DFT results

Calculations on N-doped Au Σ5 (210)[001] symmetric tilt grain boundary (fcc) (one solute atom per 0.76 nm²) with r²SCAN (remark: not checked against measurements) yield a free-surface segregation energy from an interstitial site in bulk Au (negative if bound) (solute left where the cleavage finds it) of -1.18 eV.